DFT results

formula & symmetry & system & theory & lowest B–N antisite pair formation energy [eV] \\
\hline
Nb2BN & Cmcm & elements: B and N & DFT (r2SCAN) & 2.89 \\